Al7BN8 (Cm), Sb on Al's site, an ordered alloy, on the 4b site with 4 N neighbours at a mean 1.90 Å
functional: HSE06
remark: a charge may not be stable
emission FWHM at 300 K for hole capture in charge state +1: 0.77 eV

MgO (Fm-3m), interstitial Cu
functional: DD-RSH-CAM
remark: a lower state may be missing; this method missed its lab check on levels
spectral width of the emission at T = 300 K (e⁻ capture, initial q = +2): 0.87 eV

zinc-blende InP (F-43m), Ge on P's site
functional: DD-RSH-CAM
remark: this method missed its lab check on levels
spectral width of the emission at T = 300 K (e⁻ capture, initial q = 0): 0.26 eV

rutile TiO2, boron incorporated on the oxygen sublattice (B_O)
functional: DD-RSH-CAM
remark: an unsure finite-size correction
emission FWHM at 300 K for hole capture in charge state +4: 0.77 eV

ordered In0.125Al0.875N (Cm, No. 8), tungsten incorporated on the indium sublattice (W_In), ordered alloy
functional: HSE06
emission FWHM at 300 K for hole capture in charge state +1: 0.61 eV

tetragonal PbTiO3 (P4mm), Ta on Ti's site
functional: HSE06
remark: this method missed its lab check on levels
emission FWHM at 300 K for hole capture in charge state 0: 0.63 eV

α-NbO2 (I4_1/a, No. 88), hydrogen incorporated on the oxygen sublattice (H_O), site 16f (3 × Nb, mean bond length 2.04 Å)
functional: DD-RSH-CAM
remark: may be too shallow; a charge may not be stable; this method missed its lab check on levels
emission FWHM at 300 K for hole capture in charge state 0: 0.48 eV

BN (F-43m, No. 216), antimony incorporated on the boron sublattice (Sb_B)
functional: HSE06
emission FWHM at 300 K for hole capture in charge state +1: 0.78 eV

CaF2 (Fm-3m, No. 225), boron incorporated on the fluorine sublattice (B_F)
functional: HSE06
remark: a charge may not be stable
emission FWHM at 300 K for hole capture in charge state +1: 1.11 eV

YAG (Y3Al5O12) (Ia-3d), Ta on Al's site, on the 16a site with 6 O neighbours at a mean 1.92 Å
functional: DD-RSH-CAM
emission FWHM at 300 K for hole capture in charge state +1: 0.81 eV

YAl3N4 (Cm), Fe on Y's site, an ordered alloy
functional: HSE06
remark: this method missed its lab check on levels
emission FWHM at 300 K for hole capture in charge state -1: 0.57 eV

HfSiO4 (I41/amd), Y on Hf's site
functional: DD-RSH-CAM
remark: a lower state may be missing; a charge may not be stable; this method missed its lab check on levels
spectral width of the emission at T = 300 K (e⁻ capture, initial q = 0): 0.83 eV